bare (-111) surface of monoclinic ZrO2, S atom (bonded to H and C, and to Zr of the surface; donating an H bond to O) of intact adsorbed MeSH, adsorbed at a surface density of 0.75 × 10¹⁴ per cm²; r²SCAN+rVV10 (remark: at best metastable, as a reacted form is lower); bond length S-H 1.37 Å; bond length S-C 1.81 Å; bond length S-Zr (to the surface) 2.81 Å; hydrogen-bond length from H to its acceptor (donated to O) 1.90 Å; height above the adsorbate-free surface's top heavy atom 1.6 Å